First-principles data

alpha-cristobalite GeO2 in P41212, (101) surface, 12.3 Å film
functional: HISS
CBM depth below vacuum: 4.29 eV

Ba2NF (10-10) surface in R-3m, rhombohedral, film 3.4 angstroms in thickness
functional: HSE06
CBM depth below vacuum: 1.36 eV

lanthanum yttrium sulfide (LaYS3) in P2_1/m, monoclinic, (1 0 0) slab, film 15.6 angstroms in thickness
functional: HSE06
CBM depth below vacuum: 4.17 eV

WTiO4 (1 1 0) surface in Pmc2_1, orthorhombic, film 3.6 angstroms in thickness
functional: BLYP
CBM depth below vacuum: 4.29 eV

K2AgAuTe2 (11-20) surface in P-6m2, hexagonal, film 9.4 angstroms in thickness
functional: r2SCAN
CBM depth below vacuum: 2.54 eV

SbSeCl in P2_1/m, monoclinic, sheet, 2 ML
functional: rVV10
CBM depth below vacuum: 5.13 eV

CuBiSeTe, neutral Se-on-Te antisite in a sheet, periodic cell with 32 atoms
functional: HSE12
CBM depth below vacuum: 4.55 eV

Cu2GeSeTe2 in Imm2, (100) surface, 4.2 Å film
functional: r2SCAN
CBM depth below vacuum: 3.98 eV

BeHg4Te5 (0 1 0) surface in Cm, monoclinic, film 6.7 angstroms in thickness
functional: r²SCAN+D4
CBM depth below vacuum: 3.97 eV

Sn3O4 in P21/c, sheet, 2 layers
functional: HSEsol
CBM depth below vacuum: 2.88 eV

MgCdS2 in R3m, (11-20) surface, 10.2 Å film
functional: TASK
CBM depth below vacuum: 2.63 eV

ordered Sc0.75In0.25N (0 1 0) surface in Pmmn, orthorhombic, film 11.3 angstroms in thickness
functional: HSE06
CBM depth below vacuum: 2.55 eV

In5GaP6 (1 0 0) surface in C2, monoclinic, film 18.5 angstroms in thickness
functional: HISS
CBM depth below vacuum: 3.72 eV

gallium monoselenide (GaSe), sheet
functional: PBEsol+D3(BJ)
CBM depth below vacuum: 3.73 eV

BaZrNb2O8 (10-10) surface in P-3m1, trigonal, film 5.1 angstroms in thickness
functional: TASK
CBM depth below vacuum: 3.72 eV

MgPbSnSe3 (11-20) surface in P3m1, trigonal, film 10.3 angstroms in thickness
functional: HISS
CBM depth below vacuum: 3.67 eV